Simulation summary

Q: What does TASK give for a (001)-oriented IrPTe surface (Pbca) (slab thickness = 12.2 Å)?
A: The theoretical smallest direct gap is 1.052 eV.

Task: estimate the HSE12 result for a thin film exposing the (101̄0) face of Na₃Ba₃AsSb₂ (thickness ≈ 7 Å, indices referred to the ordered cell).
Answer: theoretical smallest direct gap 0.891 eV

Task: estimate the BEEF-vdW result for a (110)-oriented SrAsH surface (P2₁/m) (slab thickness = 12.6 Å).
Answer: theoretical smallest direct gap 0.925 eV

Q: What does HSE06+D3 give for a sheet of WMoSSe3 (P21/m) (4 layers)?
A: The theoretical smallest direct gap is 1.940 eV.

Q: What does r2SCAN+D3(BJ)-ATM give for a (010)-oriented Y₄AlCl₅ surface (C2/m) (slab thickness = 3.7 Å)?
A: The theoretical smallest direct gap is 0.240 eV.

Task: estimate the GW (G0W0 from r2SCAN) result for the (010) surface of SnS (P212121) (8.9 Å film).
Answer: theoretical smallest direct gap 2.114 eV
Measurements on bulk SnS (orthorhombic, Pnma) find a smallest direct gap of 1.3 eV (approximate).

Q: What does HSEsol give for a (100)-oriented In₄GaP₄As surface (Imm2) (slab thickness = 6.2 Å)?
A: The theoretical smallest direct gap is 1.416 eV.

Q: What does PBEsol give for the (010) surface of RbHgF2Br (P21/m) (4.8 Å film)?
A: The theoretical smallest direct gap is 2.732 eV.

Task: estimate the r2SCAN+rVV10+SOC result for Hg₂SiTe₄ (I4̄2m).
Answer: theoretical smallest direct gap 0.760 eV

Task: estimate the r2SCAN result for a thin film exposing the (001) face of CsAuTe (≈14 Å thick, Cs → Rb substitution at the outermost Cs sites).
Answer: theoretical smallest direct gap 1.569 eV

Q: What does r2SCAN give for a (112̄0)-oriented ordered MgSe₀.₅Te₀.₅ surface (R3̄m) (slab thickness = 12.1 Å)?
A: The theoretical smallest direct gap is 1.473 eV.

Task: estimate the LDA result for a (100)-oriented ScCuOS surface (P4/nmm) (slab thickness = 10.8 Å) (remark: doubtful: the cells may differ in a second way, such as a distortion that only some of them made, so their differences needn't come from the stated change).
Answer: theoretical smallest direct gap 1.589 eV

Task: estimate the HSE06 result for a (100)-oriented AgTeI surface (C2/m) (slab thickness = 10.9 Å).
Answer: theoretical smallest direct gap 0.972 eV

Q: What does SCAN+rVV10 give for KGaSe2 (C2/c)?
A: The theoretical smallest direct gap is 2.807 eV.

Q: What does HISS give for the (001) surface of Sc2Te3 (Fddd) (18.2 Å film)?
A: The theoretical smallest direct gap is 1.351 eV.

Q: What does HSE03 give for a (100)-oriented InAl₂As₂Sb surface (I4̄m2) (slab thickness = 8.5 Å)?
A: The theoretical smallest direct gap is 1.648 eV.

Task: estimate the EV93 result for the (11-20) surface of Cs2KI3 (P-3m1) (10.5 Å film).
Answer: theoretical smallest direct gap 3.343 eV

Q: What does TASK give for a (100)-oriented CaBiO₂I surface (I4mm) (slab thickness = 8.0 Å)?
A: The theoretical smallest direct gap is 3.437 eV.

Q: What does LDA give for a 2D sheet of α-SnSe (Pnma) (layer count 2)?
A: The theoretical smallest direct gap is 1.110 eV.
In the lab, bulk SnSe (Pnma) shows a smallest direct gap of 1.3 eV (bulk).

Q: What does HSE12 give for a thin film exposing the (100) face of Rb₂NiH₄ (~9 Å thick, indexed on the ordered crystal's axes, outermost H replaced by Cl)?
A: The theoretical smallest direct gap is 3.205 eV.

Q: What does HSE06 give for a (110)-oriented Rb₂TeSe₂ surface (Cmc2₁) (slab thickness = 12.7 Å)?
A: The theoretical smallest direct gap is 1.965 eV.

Task: estimate the HSE06+D3 result for a 2D sheet of Cu₂TeBr₆ (R3̄) (1-layer-thick film).
Answer: theoretical smallest direct gap 2.637 eV

Task: estimate the HSEsol result for a (100)-oriented CuBiSF₂ surface (Cmcm) (slab thickness = 7.7 Å).
Answer: theoretical smallest direct gap 3.399 eV

Task: estimate the HSEsol result for a (010)-oriented ScBiSe₃ surface (P2₁/m) (slab thickness = 7.9 Å).
Answer: theoretical smallest direct gap 2.083 eV